Relaxed structures from a DFT study of Co on Sn's site in Zn2SnO4 (P4122)

They can include metastable forms and reference structures, such as a clean host or a free molecule. Learned potentials proposed many of the starting structures, and made any amorphous part.

A periodic cell (CoO64Sn15Zn32, charge -1), relaxed in r2SCAN with forces of up to 0.15 eV/Å left:
112
Lattice="6.133 6.133 -8.6148 6.133 -6.133 -8.6148 -6.133 6.133 -8.6148" pbc="T T T"
O 6.084 4.573 -23.651
Zn 4.747 6.133 -23.694
O 4.558 3.197 -21.62
O 4.56 6.067 -21.591
O 7.714 3.208 -21.455
Zn 6.136 4.764 -21.539
Zn 4.569 7.687 -20.461
O 2.94 4.569 -19.47
O 6.212 1.563 -19.358
Sn 7.574 3.066 -19.386
O 6.198 4.568 -19.433
O 9.078 1.582 -19.306
O 2.92 7.704 -19.303
O 2.96 1.559 -19.188
Zn 4.564 4.532 -18.29
O 7.683 0.075 -17.292
O 1.683 0.152 -17.261
Zn 6.035 1.374 -17.278
O 1.644 2.883 -17.282
O 7.711 2.933 -17.324
O 1.57 6.194 -17.278
O 1.577 9.075 -17.314
O 10.714 0.074 -17.174
O 4.449 0.153 -17.206
Zn 0.097 1.374 -17.188
Sn 9.198 1.439 -17.233
Co 3.067 1.504 -17.231
O 4.488 2.884 -17.186
O 4.561 6.194 -17.186
Zn 0.004 7.505 -17.23
Sn 3.066 7.58 -17.232
Zn 1.567 4.53 -16.177
Zn 7.67 4.565 -16.153
O 3.171 1.558 -15.275
Zn 4.659 0.017 -15.168
O 6.049 1.559 -15.153
O 9.322 1.582 -15.161
O 3.212 7.704 -15.161
O -0.08 1.564 -15.107
Sn 4.638 3.034 -15.141
Sn -1.442 3.067 -15.077
Zn -1.381 6.136 -15.074
Zn 4.749 6.114 -15.081
O -0.058 7.696 -15.131
Sn -1.425 9.202 -15.075
O 9.335 -1.582 -14.994
O 6.056 -1.548 -15.039
O 6.042 4.539 -15.041
O -0.065 4.568 -15.03
O 3.191 4.568 -14.997
Zn 1.596 1.55 -14.069
Zn 7.646 1.558 -14.021
Zn 1.564 7.689 -14.003
O 4.567 -2.929 -13.01
O 4.566 -0.062 -12.994
O -1.583 3.207 -13.008
O 4.536 3.183 -13.039
O -1.577 6.077 -12.968
O 4.567 6.068 -12.971
Sn 3.073 -1.436 -12.929
Zn 6.136 -1.381 -12.924
Sn 9.196 -1.448 -12.92
O 1.576 -0.055 -12.881
O 7.7 -0.064 -12.879
Sn 3.071 4.687 -12.935
Zn 6.129 4.748 -12.926
Zn -0.004 4.764 -12.923
O 1.572 6.067 -12.874
O 7.729 -2.949 -12.812
O 1.575 3.198 -12.843
O 7.697 3.203 -12.84
Zn 4.572 1.55 -11.862
Zn -1.598 7.683 -11.779
O 2.936 -1.572 -10.857
O -3.202 4.533 -10.863
O 2.929 4.55 -10.858
O 6.221 -1.594 -10.81
Zn 1.38 0.002 -10.775
Zn 7.516 -0.019 -10.768
Sn 1.422 3.066 -10.772
Sn 7.561 3.064 -10.767
O 0.049 4.572 -10.813
O 6.208 4.583 -10.81
Zn 1.385 6.133 -10.771
O 6.215 -4.575 -10.699
Sn 7.624 -3.1 -10.712
O 0.056 1.562 -10.716
O 2.926 1.578 -10.686
O 6.19 1.557 -10.72
Zn 4.594 -1.568 -9.697
Zn 4.582 4.589 -9.691
Zn -1.596 4.666 -9.66
O 1.569 0.061 -8.666
O 1.575 2.931 -8.702
O 4.563 0.061 -8.569
Zn -0.005 1.372 -8.617
Sn 3.066 1.442 -8.617
O 4.555 -3.201 -8.526
O -1.578 2.942 -8.536
O 4.558 2.93 -8.532
Zn -4.539 4.666 -7.574
Zn 1.548 4.591 -7.544
O -0.059 1.558 -6.514
O 3.207 1.579 -6.548
Sn -1.43 3.066 -6.466
O 3.195 -1.573 -6.379
O -2.932 4.534 -6.373
Zn 1.56 1.551 -5.374
Sn 3.059 -1.437 -4.308
O 1.566 -0.063 -4.243
Zn -1.514 1.558 -3.219
Zn 1.471 0.016 -2.069

A periodic cell (CoO64Sn15Zn32, charge -1, atomic moments summing to 2 μB), relaxed in r2SCAN with forces of up to 0.20 eV/Å left:
112
Lattice="6.133 6.133 -8.6148 6.133 -6.133 -8.6148 -6.133 6.133 -8.6148" pbc="T T T"
Zn 4.744 6.133 -23.695
O 6.075 4.569 -23.638
O 4.55 3.196 -21.612
O 4.559 6.068 -21.592
O 7.715 3.207 -21.456
Zn 6.138 4.768 -21.54
Zn 4.569 7.687 -20.46
O 2.935 4.569 -19.464
O 6.213 1.567 -19.351
Sn 7.577 3.069 -19.386
O 6.204 4.575 -19.445
O 9.074 1.581 -19.305
O 2.92 7.705 -19.302
O 2.949 1.55 -19.178
Zn 4.576 4.545 -18.297
O 1.627 0.104 -17.266
O 7.695 0.073 -17.293
Zn 6.046 1.374 -17.273
O 1.594 2.929 -17.286
O 7.715 2.941 -17.325
O 1.564 6.198 -17.278
O 1.574 9.065 -17.316
O 4.508 0.099 -17.201
O 10.705 0.073 -17.172
Zn 0.086 1.377 -17.192
Sn 9.2 1.448 -17.233
Co 3.066 1.476 -17.234
O 4.531 2.925 -17.18
O 4.567 6.197 -17.186
Sn 3.066 7.572 -17.232
Zn 1.551 4.546 -16.168
Zn 7.673 4.57 -16.151
O 3.183 1.549 -15.29
Zn 4.686 0.005 -15.169
O 6.059 1.563 -15.154
O 9.325 1.581 -15.16
O 3.211 7.705 -15.162
O -0.079 1.568 -15.113
Sn 4.654 3.041 -15.142
Sn -1.445 3.07 -15.078
Zn -1.391 6.139 -15.069
Zn 4.751 6.121 -15.083
O -0.061 7.695 -15.128
Sn -1.431 9.198 -15.067
O 6.069 -1.562 -15.028
O 9.331 -1.584 -14.987
O -0.073 4.577 -15.017
O 3.195 4.569 -15.003
O 6.052 4.551 -15.028
Zn 1.598 1.553 -14.077
Zn 7.654 1.56 -14.019
Zn 1.563 7.69 -14.002
O 4.565 -2.928 -13.009
O 4.563 -0.06 -13.006
O -1.583 3.205 -13.007
O 4.538 3.182 -13.048
O -1.58 6.082 -12.959
O 4.566 6.071 -12.973
Sn 3.073 -1.437 -12.934
Zn 6.134 -1.378 -12.925
Sn 9.192 -1.446 -12.911
O 1.58 -0.05 -12.891
O 7.699 -0.061 -12.878
O 1.583 3.195 -12.851
Sn 3.073 4.686 -12.941
Zn -0.005 4.767 -12.922
Zn 6.13 4.753 -12.924
O 1.574 6.068 -12.873
O 7.727 -2.951 -12.802
O 7.7 3.204 -12.841
Zn 4.576 1.55 -11.874
Zn -1.597 7.684 -11.773
O 2.937 -1.569 -10.863
O -3.204 4.529 -10.859
O 2.934 4.547 -10.865
O 6.211 -1.582 -10.823
Zn 1.39 0.005 -10.78
Zn 7.512 -0.012 -10.767
Sn 1.432 3.062 -10.781
Sn 7.56 3.064 -10.772
O 0.059 4.566 -10.826
O 6.195 4.572 -10.819
Zn 1.389 6.132 -10.77
O 6.205 -4.57 -10.698
Sn 7.61 -3.093 -10.707
O 0.061 1.56 -10.72
O 2.933 1.577 -10.69
O 6.187 1.56 -10.723
Zn 4.591 -1.564 -9.698
Zn -1.577 4.636 -9.672
Zn 4.58 4.589 -9.687
O 1.569 0.062 -8.668
O 1.576 2.932 -8.708
O 4.562 0.063 -8.566
Zn -0.002 1.375 -8.618
Sn 3.065 1.442 -8.618
Zn 6.133 1.376 -8.615
O 4.549 -3.192 -8.524
O -1.575 2.931 -8.534
O 4.556 2.931 -8.526
Zn -4.555 4.639 -7.566
Zn 1.55 4.591 -7.547
O -0.056 1.56 -6.512
O 3.201 1.578 -6.546
Sn -1.428 3.064 -6.463
O 3.194 -1.569 -6.373
O -2.931 4.53 -6.378
Zn 1.556 1.552 -5.364
Sn 3.061 -1.437 -4.303
O 1.568 -0.06 -4.231
Zn -1.523 1.56 -3.219
Zn 1.446 0.005 -2.069

A periodic cell (CoO64Sn15Zn32, charge -1, atomic moments summing to 3.9 μB), relaxed in r2SCAN:
112
Lattice="6.133 6.133 -8.6148 6.133 -6.133 -8.6148 -6.133 6.133 -8.6148" pbc="T T T"
Zn 4.747 6.137 -23.697
O 6.073 4.569 -23.641
O 4.555 3.209 -21.624
O 4.56 6.073 -21.596
O 7.714 3.207 -21.455
Zn 6.133 4.765 -21.539
Zn 4.571 7.688 -20.462
O 2.937 4.577 -19.473
O 6.203 1.565 -19.351
Sn 7.573 3.067 -19.386
O 6.198 4.569 -19.442
O 2.942 1.573 -19.272
O 9.074 1.581 -19.304
O 2.925 7.71 -19.301
Zn 4.572 4.534 -18.291
O 1.641 0.074 -17.257
O 7.681 0.081 -17.292
Zn 6.036 1.391 -17.273
O 1.594 2.915 -17.293
O 7.715 2.936 -17.325
O 1.566 6.192 -17.28
O 1.576 9.059 -17.316
O 4.489 0.075 -17.211
O 10.715 0.08 -17.174
Zn 0.097 1.388 -17.191
Co 3.069 1.388 -17.233
Sn 9.199 1.443 -17.233
O 4.539 2.917 -17.173
O 4.565 6.192 -17.184
Zn 0.002 7.504 -17.229
Sn 3.066 7.566 -17.231
Zn 1.558 4.532 -16.176
Zn 7.67 4.565 -16.153
O 3.189 1.573 -15.195
O 6.047 1.555 -15.156
O 9.325 1.581 -15.162
O 3.207 7.71 -15.163
Zn 4.674 0.017 -15.135
O -0.07 1.565 -15.113
Sn 4.646 3.046 -15.134
Sn -1.44 3.067 -15.078
Zn -1.381 6.135 -15.075
Zn 4.755 6.121 -15.08
O -0.062 7.7 -15.129
Sn -1.436 9.202 -15.074
O 3.202 -1.59 -14.989
O 6.059 -1.553 -15.036
O 9.33 -1.576 -14.998
O 6.053 4.548 -15.028
O -0.066 4.57 -15.022
O 3.193 4.577 -14.994
Zn 1.594 1.561 -14.041
Zn 7.651 1.56 -14.024
Zn 1.562 7.69 -14.002
O 4.56 -2.931 -13.009
O 4.567 -0.064 -12.979
O -1.582 3.205 -13.008
O 4.549 3.203 -13.032
O -1.573 6.077 -12.973
O 4.566 6.078 -12.971
Sn 3.071 -1.436 -12.923
Zn 6.136 -1.381 -12.925
Sn 9.193 -1.438 -12.924
O 1.573 -0.056 -12.876
O 7.699 -0.055 -12.879
Sn 3.072 4.695 -12.929
Zn -0.001 4.765 -12.923
Zn 6.128 4.751 -12.924
O 1.572 6.074 -12.869
O 7.715 -2.929 -12.82
O 1.577 3.209 -12.841
O 7.705 3.201 -12.841
Zn 4.577 1.564 -11.869
Zn -1.594 7.695 -11.807
O 2.935 -1.574 -10.854
O -3.201 4.54 -10.861
O 2.934 4.557 -10.854
O 6.212 -1.585 -10.822
Zn 1.38 0.001 -10.775
Zn 7.509 -0.013 -10.77
Sn 1.435 3.069 -10.776
Sn 7.562 3.066 -10.772
O 0.059 4.569 -10.823
O 6.205 4.578 -10.815
Zn 1.385 6.137 -10.769
O 6.216 -4.578 -10.695
Sn 7.618 -3.088 -10.717
O 0.061 1.567 -10.719
O 2.93 1.581 -10.688
O 6.19 1.563 -10.719
Zn 4.594 -1.569 -9.696
Zn -1.568 4.601 -9.683
Zn 4.586 4.592 -9.686
O 1.568 0.061 -8.669
O 1.576 2.931 -8.706
O 4.564 0.06 -8.566
Zn -0.003 1.371 -8.619
Sn 3.067 1.44 -8.617
O 4.551 -3.198 -8.524
O -1.576 2.925 -8.534
O 4.556 2.931 -8.529
Zn -4.566 4.604 -7.552
Zn 1.544 4.594 -7.551
O -0.059 1.563 -6.515
O 3.202 1.581 -6.547
Sn -1.431 3.066 -6.463
O 3.197 -1.575 -6.381
Zn 1.555 1.564 -5.367
Sn 3.061 -1.436 -4.312
O 1.565 -0.064 -4.257
Zn -1.519 1.561 -3.213
Zn 1.457 0.016 -2.099

A periodic cell (CoO64Sn15Zn32, charge +1, atomic moments summing to 1.9 μB), relaxed in r2SCAN with forces of up to 0.26 eV/Å left:
112
Lattice="6.133 6.133 -8.6148 6.133 -6.133 -8.6148 -6.133 6.133 -8.6148" pbc="T T T"
O 6.091 4.582 -23.659
Zn 4.731 6.125 -23.689
O 4.563 3.202 -21.616
O 4.566 6.071 -21.594
O 7.718 3.212 -21.458
Zn 6.137 4.765 -21.539
Zn 4.569 7.687 -20.459
O 2.938 4.557 -19.465
Sn 7.585 3.064 -19.389
O 6.2 4.556 -19.429
O 6.201 1.558 -19.322
O 9.084 1.579 -19.303
O 2.92 7.722 -19.299
O 2.983 1.565 -19.144
Zn 4.57 4.554 -18.307
O 7.676 0.067 -17.286
Zn 6.1 1.398 -17.273
O 1.698 2.843 -17.274
O 7.698 2.922 -17.318
O 1.573 6.188 -17.283
O 1.583 9.091 -17.317
O 10.719 0.066 -17.18
O 1.73 0.189 -17.245
O 4.401 0.192 -17.226
Zn 0.034 1.394 -17.197
Sn 9.198 1.427 -17.232
Co 3.068 1.461 -17.23
O 4.438 2.845 -17.192
O 4.559 6.189 -17.18
Sn 3.066 7.582 -17.231
Zn 1.562 4.553 -16.158
Zn 7.683 4.581 -16.163
O 3.148 1.567 -15.319
O 6.014 1.534 -15.183
O 9.314 1.577 -15.162
O 3.212 7.724 -15.163
Zn 4.687 0.001 -15.102
O -0.07 1.558 -15.147
Sn -1.454 3.062 -15.076
Sn 4.649 3.055 -15.124
O 6.046 4.533 -15.059
Zn -1.377 6.139 -15.078
Zn 4.756 6.13 -15.079
O -0.052 7.697 -15.133
Sn -1.419 9.201 -15.078
O 9.343 -1.584 -14.995
O 3.235 -1.541 -15.004
O 6.056 -1.543 -15.045
O -0.068 4.555 -15.035
O 3.193 4.557 -15
Zn 7.644 1.548 -14.017
Zn 1.56 1.552 -14.038
Zn 1.563 7.689 -14.004
O 4.573 -2.925 -13.008
O 4.567 -0.054 -12.994
O -1.587 3.21 -13.007
O 4.524 3.173 -13.048
O -1.584 6.075 -12.964
O 4.574 6.062 -12.975
Sn 3.077 -1.44 -12.915
Zn 6.136 -1.394 -12.915
Sn 9.203 -1.439 -12.928
O 1.583 -0.056 -12.886
O 7.69 -0.071 -12.876
Sn 3.062 4.694 -12.922
Zn 6.128 4.738 -12.935
Zn -0.005 4.764 -12.923
O 1.566 6.071 -12.871
O 7.741 -2.956 -12.803
O 1.57 3.201 -12.849
O 7.691 3.204 -12.844
Zn 4.561 1.554 -11.841
Zn -1.564 7.686 -11.813
O 2.934 -1.572 -10.851
O 2.922 4.55 -10.856
O 6.219 -1.6 -10.792
Zn 1.376 0.006 -10.771
Zn 7.509 -0.005 -10.77
Sn 1.418 3.07 -10.773
Sn 7.549 3.06 -10.773
O -3.231 4.586 -10.848
O 0.042 4.583 -10.805
O 6.209 4.59 -10.807
Zn 1.402 6.126 -10.776
O 6.247 -4.597 -10.669
Sn 7.615 -3.08 -10.729
O 0.052 1.565 -10.714
O 2.917 1.579 -10.686
O 6.184 1.558 -10.715
Zn 4.581 -1.554 -9.687
Zn -1.592 4.616 -9.691
Zn 4.574 4.574 -9.694
O 1.569 0.063 -8.671
O 1.572 2.929 -8.702
O 4.563 0.06 -8.563
Zn -0.001 1.369 -8.618
Sn 3.068 1.441 -8.616
Zn 6.133 1.368 -8.614
O 4.567 -3.213 -8.533
O 4.561 2.928 -8.533
O -1.582 2.959 -8.532
Zn -4.541 4.62 -7.547
Zn 1.558 4.575 -7.542
O -0.051 1.559 -6.518
O 3.214 1.579 -6.546
Sn -1.417 3.059 -6.462
O 3.197 -1.573 -6.384
Zn 1.57 1.556 -5.39
Sn 3.053 -1.441 -4.32
O 1.563 -0.056 -4.241
Zn -1.514 1.55 -3.221
Zn 1.446 0.001 -2.133

A periodic cell (CoO64Sn15Zn32, charge +1, atomic moments summing to 3.8 μB), relaxed in r2SCAN with forces of up to 0.24 eV/Å left:
112
Lattice="6.133 6.133 -8.6148 6.133 -6.133 -8.6148 -6.133 6.133 -8.6148" pbc="T T T"
Zn 4.744 6.134 -23.693
O 4.571 3.217 -21.635
O 4.569 6.078 -21.6
O 7.713 3.211 -21.456
Zn 6.134 4.762 -21.538
Zn 4.571 7.687 -20.457
O 2.94 4.564 -19.474
Sn 7.576 3.064 -19.388
O 6.189 4.553 -19.422
O 2.949 1.565 -19.298
O 6.191 1.56 -19.316
O 9.076 1.576 -19.302
O 2.922 7.726 -19.298
Zn 4.562 4.543 -18.3
O 7.671 0.07 -17.283
Zn 6.107 1.414 -17.254
O 1.701 2.824 -17.284
O 7.696 2.917 -17.317
O 1.572 6.181 -17.287
O 1.588 9.083 -17.322
O 10.725 0.07 -17.182
O 1.739 0.179 -17.22
O 4.39 0.179 -17.248
Zn 0.023 1.412 -17.213
Co 3.065 1.408 -17.232
Sn 9.198 1.426 -17.233
O 4.435 2.825 -17.18
O 4.56 6.181 -17.178
Sn 3.067 7.567 -17.23
Zn 1.571 4.543 -16.165
Zn 7.676 4.573 -16.16
O 6.021 1.539 -15.179
O -0.058 1.561 -15.15
O 3.183 1.564 -15.166
O 9.322 1.577 -15.164
O 3.21 7.727 -15.165
O 6.042 -1.526 -15.053
Zn 4.673 0.027 -15.051
Sn 4.63 3.047 -15.094
Sn -1.443 3.065 -15.077
O 6.035 4.523 -15.061
Zn -1.367 6.136 -15.085
Zn 4.755 6.126 -15.077
O -0.048 7.701 -15.139
Sn -1.421 9.2 -15.092
O -0.043 10.716 -15.052
O 9.346 -1.574 -15.005
O 3.221 -1.536 -15.001
O -0.056 4.554 -15.044
O 3.191 4.564 -14.992
Zn 1.564 1.561 -14.01
Zn 7.656 1.554 -14.018
Zn 1.563 7.689 -14.004
O 4.565 -2.927 -13.004
O 4.575 -0.067 -12.953
O -1.581 3.209 -13.008
O 4.546 3.204 -13.012
O -1.57 6.071 -12.984
O 4.574 6.071 -12.971
Sn 3.071 -1.437 -12.908
Zn 6.138 -1.399 -12.914
Sn 9.204 -1.429 -12.938
O 1.57 -0.061 -12.866
O 7.692 -0.062 -12.879
Sn 3.062 4.703 -12.914
Zn 6.126 4.733 -12.937
Zn -0.002 4.761 -12.926
O 1.563 6.077 -12.865
O 7.719 -2.927 -12.837
O 1.561 3.217 -12.829
O 7.7 3.205 -12.846
Zn 4.565 1.563 -11.833
Zn -1.566 7.692 -11.84
O -3.223 4.596 -10.853
Sn 7.634 -3.088 -10.755
O 2.932 -1.581 -10.844
O 6.23 -1.611 -10.789
Zn 1.366 0.002 -10.764
Zn 7.509 -0.008 -10.774
Sn 1.42 3.069 -10.759
Sn 7.555 3.07 -10.776
O 0.041 4.582 -10.797
O 2.919 4.56 -10.846
O 6.222 4.607 -10.798
Zn 1.388 6.133 -10.772
O 6.242 -4.594 -10.672
O 0.049 1.568 -10.708
O 2.917 1.58 -10.683
O 6.193 1.563 -10.711
Zn 4.587 -1.561 -9.691
Zn -1.585 4.577 -9.7
Zn 4.578 4.574 -9.695
O 1.568 0.059 -8.669
O 1.572 2.926 -8.695
O 4.564 0.056 -8.566
Zn 0 1.364 -8.615
Sn 3.068 1.437 -8.615
Zn 6.132 1.364 -8.615
O 4.568 -3.217 -8.534
O 4.561 2.927 -8.54
O -1.588 2.951 -8.529
Zn -4.55 4.578 -7.538
Zn 1.553 4.575 -7.541
O -0.061 1.565 -6.521
O 3.214 1.58 -6.548
Sn -1.426 3.071 -6.458
O 3.199 -1.581 -6.394
Zn 1.567 1.564 -5.398
Sn 3.062 -1.437 -4.332
O 1.557 -0.068 -4.283
Zn -1.524 1.554 -3.219
Zn 1.458 0.026 -2.184

A periodic cell (CoO64Sn15Zn32, charge +3), relaxed in r2SCAN with forces of up to 0.22 eV/Å left:
112
Lattice="6.133 6.133 -8.6148 6.133 -6.133 -8.6148 -6.133 6.133 -8.6148" pbc="T T T"
Zn 4.744 6.134 -23.709
O 6.078 4.578 -23.648
O 4.552 3.212 -21.617
O 4.573 6.075 -21.62
O 7.709 3.202 -21.452
Zn 6.139 4.764 -21.536
Zn 4.568 7.671 -20.464
O 2.936 4.586 -19.469
Sn 7.577 3.072 -19.393
O 6.198 4.567 -19.44
O 6.173 1.563 -19.252
O 9.069 1.578 -19.298
O 2.919 7.71 -19.303
O 2.951 1.607 -19.164
Zn 4.578 4.588 -18.338
O 7.638 0.106 -17.274
O 1.646 2.858 -17.262
O 7.716 2.95 -17.316
O 1.556 6.172 -17.286
O 1.585 9.044 -17.317
O 10.758 0.106 -17.189
Sn 9.198 1.43 -17.232
Zn 6.18 1.558 -17.211
Co 3.064 1.659 -17.231
O 4.485 2.856 -17.2
O 4.575 6.174 -17.176
Sn 3.065 7.537 -17.231
Zn 1.554 4.587 -16.122
Zn 1.593 10.512 -16.012
O 3.179 1.605 -15.298
O 5.996 1.528 -15.217
O -0.043 1.562 -15.211
O 9.326 1.579 -15.165
O 3.211 7.712 -15.159
O 6.009 -1.502 -15.071
Sn -1.447 3.073 -15.069
Sn 4.64 3.074 -15.086
Zn 4.761 6.136 -15.068
Zn -1.383 6.152 -15.072
O -0.049 7.708 -15.135
Sn -1.436 9.199 -15.073
O 9.338 -1.562 -15.01
Zn 4.621 0.033 -15.029
O 6.048 4.538 -15.05
O -0.068 4.568 -15.021
O 3.195 4.585 -14.991
O 3.218 -1.598 -14.935
Zn 1.57 1.561 -14.038
Zn 7.646 1.553 -14.03
Zn 1.562 7.673 -13.997
O 4.595 -2.926 -12.978
O 4.562 -0.052 -12.966
O -1.58 3.201 -13.01
O 4.544 3.198 -13.016
O -1.582 6.083 -12.963
O 4.582 6.073 -12.959
Sn 3.077 -1.443 -12.874
Zn 6.132 -1.384 -12.926
Sn 9.193 -1.426 -12.936
O 1.578 -0.05 -12.882
O 7.677 -0.06 -12.887
O 7.67 3.205 -12.869
Sn 3.068 4.706 -12.909
Zn -0.01 4.764 -12.925
Zn 6.131 4.751 -12.92
O 7.717 -2.935 -12.833
O 1.577 3.212 -12.845
O 1.556 6.076 -12.843
Zn 4.563 1.563 -11.829
Zn -1.575 7.696 -11.809
O -3.22 4.532 -10.912
Sn 7.625 -3.059 -10.761
O 2.927 -1.569 -10.827
O 6.215 -1.595 -10.796
Zn 1.379 0.017 -10.774
Zn 7.502 0.002 -10.778
Sn 1.436 3.064 -10.774
Sn 7.549 3.06 -10.785
O 0.053 4.577 -10.814
O 2.923 4.572 -10.836
O 6.254 4.63 -10.776
Zn 1.385 6.135 -10.753
O 0.046 1.575 -10.713
O 2.922 1.583 -10.685
O 6.184 1.563 -10.707
O 6.268 -4.605 -10.63
Zn -1.596 4.379 -9.836
Zn 4.58 -1.525 -9.684
Zn 4.598 4.588 -9.686
O 1.562 0.081 -8.678
O 1.565 2.942 -8.7
Zn 6.085 -4.576 -8.636
O 4.568 0.082 -8.554
Zn 0.001 1.386 -8.617
Zn 6.13 1.385 -8.614
Sn 3.064 1.459 -8.618
O -3.797 6.032 -8.608
O -2.341 6.033 -8.628
O 4.547 -3.184 -8.531
O -1.589 2.911 -8.531
O 4.564 2.941 -8.532
Zn 1.55 -1.525 -7.548
Zn 1.532 4.589 -7.548
O -0.053 1.565 -6.525
O 3.209 1.584 -6.55
O 3.203 -1.569 -6.405
Sn -1.42 3.06 -6.449
Zn 1.569 1.563 -5.403
Sn 3.054 -1.443 -4.358
O 1.569 -0.051 -4.266
Zn -1.516 1.554 -3.202
Zn 1.511 0.031 -2.201

A periodic cell (CoO64Sn15Zn32, charge +3, atomic moments summing to 3.7 μB), relaxed in r2SCAN with forces of up to 0.14 eV/Å left:
112
Lattice="6.133 6.133 -8.6148 6.133 -6.133 -8.6148 -6.133 6.133 -8.6148" pbc="T T T"
O 6.089 4.587 -23.653
Zn 4.723 6.127 -23.689
O 4.573 3.202 -21.616
O 4.572 6.068 -21.599
O 7.715 3.214 -21.46
Sn 3.071 4.682 -21.538
Zn 6.143 4.748 -21.539
Zn 4.571 7.685 -20.457
O 2.939 4.57 -19.46
Sn 7.592 3.067 -19.386
O 6.201 4.563 -19.435
O 6.207 1.555 -19.313
O 9.083 1.561 -19.31
O 2.92 7.725 -19.302
O 2.988 1.565 -19.144
Zn 4.576 4.561 -18.311
O 7.672 0.063 -17.293
Zn 6.097 1.406 -17.269
O 1.698 2.843 -17.27
O 7.693 2.911 -17.317
O 1.567 6.201 -17.284
O 1.577 9.1 -17.314
O 10.725 0.064 -17.171
O 1.736 0.196 -17.243
O 4.395 0.197 -17.226
Zn 0.035 1.405 -17.198
Sn 9.199 1.428 -17.232
Co 3.067 1.459 -17.233
O 4.436 2.844 -17.196
O 4.566 6.202 -17.181
Sn 3.067 7.601 -17.231
Zn 1.555 4.559 -16.155
Zn 7.673 4.574 -16.165
O 3.143 1.565 -15.322
O 6.013 1.522 -15.19
O -0.075 1.556 -15.153
O 9.314 1.564 -15.155
O 3.211 7.725 -15.162
Zn 4.68 0.003 -15.094
Sn 4.637 3.049 -15.128
Sn -1.46 3.068 -15.079
O 6.037 4.529 -15.055
Zn -1.392 6.137 -15.078
Zn 4.738 6.126 -15.082
O -0.049 7.693 -15.147
Sn -1.425 9.2 -15.075
O 9.342 -1.576 -14.995
O 3.238 -1.53 -14.999
O 6.06 -1.538 -15.032
O -0.069 4.562 -15.029
O 3.193 4.569 -15.003
Zn 1.554 1.55 -14.039
Zn 7.641 1.544 -14.013
Zn 1.561 7.687 -14.005
O 4.527 3.172 -13.051
O 4.575 -2.929 -13.006
O 4.575 -0.054 -12.994
O -1.582 3.215 -13.003
O -1.576 6.082 -12.975
O 4.576 6.058 -12.984
Sn 3.078 -1.433 -12.909
Zn 6.135 -1.407 -12.91
O 1.574 -0.053 -12.875
O 7.686 -0.073 -12.867
Zn -0.011 4.747 -12.925
Sn 3.059 4.679 -12.925
Zn 6.13 4.726 -12.941
O 1.558 6.066 -12.866
O 7.738 -2.959 -12.8
O 1.56 3.199 -12.849
O 7.691 3.205 -12.845
Zn 4.565 1.552 -11.839
Zn -1.555 7.685 -11.812
O -3.238 4.603 -10.851
O 2.923 4.555 -10.854
O 2.941 -1.576 -10.847
O 6.227 -1.604 -10.795
Zn 1.393 0.003 -10.771
Zn 7.526 -0.007 -10.768
Sn 1.426 3.067 -10.776
Sn 7.552 3.068 -10.77
O 0.046 4.587 -10.811
O 6.204 4.595 -10.818
Zn 1.411 6.127 -10.775
O 6.251 -4.609 -10.662
Sn 7.628 -3.083 -10.724
O 0.05 1.559 -10.702
O 2.918 1.574 -10.686
O 6.189 1.553 -10.701
Zn 4.591 -1.559 -9.685
Zn -1.593 4.621 -9.702
Zn 4.579 4.575 -9.694
O 1.556 0.058 -8.68
O 1.568 2.921 -8.699
O 4.575 0.057 -8.555
Zn 0 1.394 -8.621
Sn 3.067 1.426 -8.617
Zn 6.131 1.393 -8.613
O 4.572 -3.222 -8.533
O 4.564 2.921 -8.535
O -1.577 2.968 -8.538
Zn -4.54 4.621 -7.536
Zn 1.553 4.575 -7.54
O -0.056 1.553 -6.534
O 3.214 1.577 -6.548
Sn -1.422 3.067 -6.467
O 3.191 -1.575 -6.388
Zn 1.567 1.555 -5.395
Sn 3.054 -1.431 -4.326
O 1.557 -0.053 -4.242
Zn -1.509 1.542 -3.225
Zn 1.451 0.003 -2.142
